First-principles data

crystal	symmetry	system	method	remark	result
Al2 C1 N1 Sc6	Fm-3m	-	MS1	-	density of states N(E) averaged over approximately E_F ± 0.2 eV 0.320 states/eV per atom
Au1 Sb2 Sn1	Cmmm	-	mBEEF	-	density of states N(E) averaged over approximately E_F ± 0.2 eV 0.445 states/eV per atom; average electron speed at the Fermi level 9.740 10⁵ m/s
Si1 Ti3 Zn2	P4/mmm	keeping the Ti3Zn2Ga lattice	PBEsol+SOC	-	density of states N(E) averaged over approximately E_F ± 0.2 eV 1.008 states/eV per atom
ZrTe2	R-3m	+1.2% uniaxial strain along [11-20]	HSE06+D3(BJ)	-	density of states N(E) averaged over approximately E_F ± 0.2 eV 0.192 states/eV per atom; average electron speed at the Fermi level 5.789 10⁵ m/s; E_strained − E_unstrained 0.907 meV atom⁻¹; uniaxial stress (tension positive) 0.922 GPa
Au2 Ir1 Mg3	P4/mmm	-	r2SCAN+D3(BJ)-ATM	-	density of states N(E) averaged over approximately E_F ± 0.2 eV 0.253 states/eV per atom
TiRh4Zn2Mg	P4/mmm	on the lattice of TiRh4Zn2Al	MS-PBEl	-	density of states N(E) averaged over approximately E_F ± 0.2 eV 0.348 states/eV per atom
Ba2Zn4Bi3P	C222	+1.5% biaxial strain in the (001) plane	optB88-vdW	doubtful	density of states N(E) averaged over approximately E_F ± 0.2 eV 0.253 states/eV per atom
C2 Ge1 Pb3	Imm2	-	LAK	-	density of states N(E) averaged over approximately E_F ± 0.2 eV 0.156 states/eV per atom
tetragonal caesium superoxide	-	-	DFT (PBEsol)	-	density of states N(E) averaged over approximately E_F ± 0.2 eV 2.176 states/eV per atom; average electron speed at the Fermi level 1.027 10⁵ m/s; direction-averaged Drude plasma frequency 1.896 eV; Drude ħω_p (ab-plane component) 1.460 eV; Drude plasma energy ħω_p along the c axis 2.553 eV; directionally averaged resistivity–mean free path product 13.98 10⁻¹⁶ Ω m²
CaF2-type nickel disilicide	-	(111) in-plane biaxial strain of +3.6%	HSE12s	-	density of states N(E) averaged over approximately E_F ± 0.2 eV 0.265 states/eV per atom; average electron speed at the Fermi level 7.794 10⁵ m/s; E_strained − E_unstrained 30.77 meV atom⁻¹; average in-plane normal stress (+ tensile, − compressive) 10.50 GPa
NiCo2Pt	P4/mmm	-	HISS	-	density of states N(E) averaged over approximately E_F ± 0.2 eV 0.263 states/eV per atom; spin polarization near E_F -46.46 %; polycrystalline shear modulus in the Voigt-Reuss-Hill approximation 64.22 GPa; Young's modulus (Voigt–Reuss–Hill average) 169.1 GPa; second-order elastic constant C11 186.6 GPa; second-order elastic constant C12 134.3 GPa
Ba1 Ga2	I4_1/amd	-	DFT (PBEsol)	-	density of states N(E) averaged over approximately E_F ± 0.2 eV 1.195 states/eV per atom; directionally averaged resistivity–mean free path product 17.23 10⁻¹⁶ Ω m²; product of resistivity and electron mean free path in the ab plane 15.08 10⁻¹⁶ Ω m²; bulk resistivity × MFP, c direction 24.10 10⁻¹⁶ Ω m²
Al4 Cu1 W1	I4/mmm	-	DFT (PBEsol)	-	density of states N(E) averaged over approximately E_F ± 0.2 eV 0.149 states/eV per atom; polycrystalline shear modulus in the Voigt-Reuss-Hill approximation 73.39 GPa; Young's modulus (Voigt–Reuss–Hill average) 181.8 GPa; second-order elastic constant C11 160.2 GPa; second-order elastic constant C12 97.76 GPa; second-order elastic constant C13 63.51 GPa
Au1 C1 Nb2	R-3m	-	r2SCAN-L	-	density of states N(E) averaged over approximately E_F ± 0.2 eV 0.529 states/eV per atom; average electron speed at the Fermi level 4.525 10⁵ m/s
Al3 Ca1 Os2	P4/mmm	-	DFT (r2SCAN)	-	density of states N(E) averaged over approximately E_F ± 0.2 eV 0.637 states/eV per atom
antiperovskite Sc3InN	Pm-3m	-3.6% uniaxial deformation along [110], cell otherwise fixed	DFT (PBEsol)	-	density of states N(E) averaged over approximately E_F ± 0.2 eV 0.438 states/eV per atom; E_strained − E_unstrained 17.54 meV atom⁻¹; uniaxial stress (tension positive) -9.510 GPa